Calculated properties

When the (10-1) surface of NiAlO2 (space group C2/m) is calculated with r2SCAN (remark: on (10−1), O next to Al, H to Al and O), the r2SCAN activation energy for dissociation of adsorbed H2O is 0.34 eV and the ETS(H2O dissociation, r²SCAN) is -0.46 eV.
We ran r2SCAN on the (112) face of intermetallic Co3Ir4Al (space group P4/mmm) (remark: on (112), O next to Al, H to Ir) and found that its r2SCAN activation energy for dissociation of adsorbed H2O is 0.49 eV and its ETS(H2O dissociation, r²SCAN) is -0.01 eV.
We ran r2SCAN on the (114) face of intermetallic Fe2Co4Pt9Al (space group P4/mmm) (remark: on (114), O next to Al, H to Pt) and found that its r2SCAN activation energy for dissociation of adsorbed H2O is 0.53 eV, its ETS(H2O dissociation, r²SCAN) is -0.15 eV and its adsorption energy ΔE_ads of H2O dissociated into neighboring fragments, calculated with r2SCAN is -0.81 eV.
When the (010) face of intermetallic CrPt4Ga2 (space group P-1) is calculated with r2SCAN (remark: on (010), O next to Ga, H to Pt), the r2SCAN activation energy for dissociation of adsorbed H2O is 0.59 eV, the r2SCAN activation energy for H2O dissociation from the gas phase is 0.03 eV, the adsorption energy ΔE_ads of H2O dissociated into neighboring fragments, calculated with r2SCAN is -0.65 eV and the ETS(H2O dissociation, r²SCAN) is 0.03 eV.
When the (0001) face of hafnium indium nitride (Hf8In4N5) (space group P-3m1) is calculated with r2SCAN (remark: on (0001), next to In), the r2SCAN activation energy for dissociation of adsorbed H2O is 0.88 eV, the r2SCAN activation energy for H2O dissociation from the gas phase is 0.55 eV, the adsorption energy ΔE_ads of H2O dissociated into neighboring fragments, calculated with r2SCAN is -0.24 eV and the ETS(H2O dissociation, r²SCAN) is 0.55 eV.
We ran r2SCAN on the (101) surface of CsHgBr2Cl (space group P4/mmm) (remark: on (101), O next to Hg, H to Cl) and found that its r2SCAN activation energy for dissociation of adsorbed H2O is 1.11 eV, its r2SCAN activation energy for H2O dissociation from the gas phase is 0.67 eV, its adsorption energy ΔE_ads of H2O dissociated into neighboring fragments, calculated with r2SCAN is 0.64 eV and its ETS(H2O dissociation, r²SCAN) is 0.67 eV.
We ran r2SCAN on the (10-1) face of zirconium molybdenum nitride (Zr5MoN6) (space group C2/m) (remark: on (10−1), O next to Zr, H to N and Zr) and found that its r2SCAN activation energy for dissociation of adsorbed H2O is 0.13 eV and its ETS(H2O dissociation, r²SCAN) is -0.71 eV.
When the (111) surface of Li2Pt3P (space group P4332) is calculated with r2SCAN (remark: on the Li2Pt3P side of (111), O next to Li, H to Pt), the r2SCAN activation energy for dissociation of adsorbed H2O is 0.16 eV.